Simulation summary

Sn2OF5 (C2/m, monoclinic)
functional: DFT (r2SCAN)
bulk elastic modulus: 57 GPa

Ba3Al2As4 (Pnma, orthorhombic)
functional: HSEsol
remark: without LO-TO splitting
ω_max(Γ): 382 cm⁻¹

hexagonal FeInO3
functional: DFT (r2SCAN)
bulk elastic modulus: 187 GPa

Sr2Bi2Te5 (P-3m1, trigonal), temperature: 600, bands: hse06, carriers: electrons, doping: 19
functional: strained cells' levels (r2SCAN, without spin-orbit coupling)
electron DP constant: 3.2 eV

Co5Ni3Al18 (Cm, monoclinic), compare: mixture
functional: RPBE
volume calculated with the RPBE functional: 14.25 Å³ per atom
ΔE_f (RPBE): -0.459 eV atom⁻¹

ZnInPS (R3m, rhombohedral)
functional: phonons at Γ and the response to a field (r2SCAN)
DC dielectric constant specified in the AMSET settings: 11.1
effective polar phonon frequency in energy units: 38 meV

alpha-SrSiO3 (C2/c)
functional: hybrid DFT (HSE06)
κ_lat (a axis, 300 K, HSE06 BTE): 2.18 W/(m·K)
lattice thermal conductivity along the b axis at 300 K from the Boltzmann transport equation with HSE06: 2.07 W/(m·K)
HSE06 lattice thermal conductivity κ_lat in the c direction at 300 K from the phonon Boltzmann equation: 2.70 W/(m·K)
Λ_50 at 300 K (phonon BTE, HSE06): 26.3 nm
isotropic average of κ_l at 300 K in the absence of isotopic disorder (HSE06 Boltzmann transport calculation): 2.38 W/(m·K)
HSE06-BTE ratio of four-phonon to total scattering for heat-conducting modes at T = 300 K: 8.7 %

Ti3P (P42/n)
functional: r2SCAN, for the best-conducting or the mean polarisation
remark: above a zero of ε1 at 1.01 eV that is too damped to count
lowest plasmon resonance energy (max-conductivity or avg. polarization): 19.08 eV

In3Te2 (R-3m, rhombohedral)
functional: Eliashberg theory (on r2SCAN's linear response, with PBEsol's spin-orbit correction)
r2SCAN electronic specific heat coefficient γ, including any spin-orbit correction: 5.54 mJ/(mol K²)
anisotropic Eliashberg T_c (r2SCAN, with any spin-orbit correction): 0.7 K
λ_ep: 0.504
r2SCAN superconducting transition temperature from isotropic Eliashberg theory including any spin-orbit correction: 0.7 K
London magnetic penetration depth of the defect-free crystal (r2SCAN plus any SOC correction): 56 nm
ξ_clean (r²SCAN, incl. spin-orbit coupling correction, if any): 1172 nm

MgBe2Te3 (Cc, monoclinic)
functional: an optimally tuned hybrid with spin-orbit coupling
calculated band gap: 3.1 eV

In3MoO7 (P2_1, monoclinic)
functional: r2SCAN+U
remark: the magnetic order is undecided
total magnetic moment per atom: 0.1 Bohr magnetons per atom

Li2Cr2O7 (lithium bichromate) (C2/c, monoclinic)
functional: DFT (r2SCAN)
heat of formation: -2.0 eV atom⁻¹

Sr3Ga2Ge4O14 (C2), temperature: 300, grain: 20, mass of: Sr, mass: 40.1
functional: Boltzmann equation in r2SCAN, with Sr's mass set to 40.1
orientationally averaged lattice thermal conductivity κ_lat with boundary scattering in 20 nm grains and the mass of one element changed (r²SCAN-BTE, T = 300 K): 1.46 W/(m·K)

Ag2GaBSe4 (P1, triclinic), nonmagnetic calculation
functional: r2SCAN+rVV10
volumetric mass density: 5.93 g/cc
E_coh per atom: 3.63 eV atom⁻¹

Ni3Ga7 (Im-3m, cubic), temperature: 300
functional: Boltzmann equation in r2SCAN
remark: without scattering by electrons; metallic, and in good metals electrons carry most of the heat; the lattice part leaves out scattering by electrons, so may be too high
average lattice thermal conductivity at 300 K (r2SCAN): 2.8 W/(m·K)
lowest directional κ_L at 300 K (r2SCAN, phonon BTE): 2.76 W/(m·K)
highest-to-lowest directional ratio of lattice thermal conductivity κ_l at 300 K obtained by solving the BTE with r2SCAN force constants: 1.00

chrysoberyl-type beryllium chromite, temperature: 300
functional: Boltzmann equation in PET-OMat, on a structure that the potential relaxed and DFT didn't
remark: without scattering by spins
average κ_L at 300 K (MLIP, BTE): 45.23 W/(m·K)
lattice thermal conductivity (LTC) along the highest-LTC direction, MLFF-based BTE, 300 K: 48.74 W/(m·K)
smallest principal value of the MLIP-based BTE lattice thermal conductivity tensor at 300 K: 39.21 W/(m·K)
κ_L anisotropy (max/min) at 300 K from the phonon BTE with an ML potential: 1.24
κ_L,avg (300 K, isotopically pure, BTE, MLIP): 45.85 W/(m·K)
phonon thermal conductivity along a at 300 K from the BTE with MLIP force constants: 39.21 W/(m·K)